Computed values

| crystal | space group | case | method | remark | result |
|---|---|---|---|---|---|
| OH* + * → H* + O* on Si-terminated TaSi2(10-12), with * a surface site | - | - | rev-vdW-DF2 | - | O-H bond length in the transition state (breaking bond) 1.40 Å; abs(ν_imag) at the TS, rigid slab 1384 cm-1; Bader charge on the adsorbate in the transition state (net) -1.27 e; ΔZPE‡ (forward) -0.20 eV |
| the gas-phase reaction LaCp3 + NH3 → LaCp2(NH2) + CpH | - | - | PBE0-D3(BJ) | not checked against measurements; the saddle lies below the separated products; the barrier from the reactants' complex may be much higher | apparent enthalpy barrier of the single step at 298 K, relative to infinitely separated reactants 82.8 kJ mol⁻¹; activation entropy at 298 K and 1 bar for a single step, relative to separated reactants -133 J/(mol K) |
| fluorite-type CoSi2 | - | V_Co-Pd_Co complex, ground-state configuration along the migration path | RPBE | not checked against measurements | V_rel 3.1 Å³ |
| HfF4 in the amorphous phase | - | reaction Hf* + PMe3(g) → Hf(PMe3)* at a top Hf atom (originally bonded to 6 F), simulation cell with a 1.39 nm² cross-section parallel to the surface | rev-vdW-DF2//r2SCAN+rVV10 | not checked against measurements; one site of one small amorphous model | ΔE_rxn for the ligand-uptake step -1.39 eV |
| gas-phase dissociation AlMe(NMe2)2⁻ → Al(NMe2)2 + CH3⁻ | - | - | ωB97M-V//ωB97X-D3(BJ) | not checked against measurements; the ion is at best metastable | dissociation energy at 0 K 3.34 eV |
| 4H-SiC | P63mc | Cl on C's site, on the hexagonal site of C, net spin 0 μB at charge +3 and 1 μB at charge +2, in a metastable form at charge +3 | HSE06 | such barriers missed their lab check, and real ones can be far lower | hole capture barrier E_b (classical, CCD, initial charge state q = +2) 0.71 eV; hole capture barrier from Marcus theory (initial charge state +2) 0.96 eV |
| an adatom of Mg on free-standing monolayer h-BN | - | - | HSE06 | lacks dispersion, which matters here; not checked against measurements | binding energy of the free neutral atom to the sheet (positive if bound) 0.02 eV |
| CNH on Si-terminated Mo3Si(110) | - | - | optB88-vdW//rev-vdW-DF2 | the same calculation in rev-vdW-DF2 missed its lab check | ΔE_form with CH4, NH3 and H2 gases as the energy reference 1.99 eV |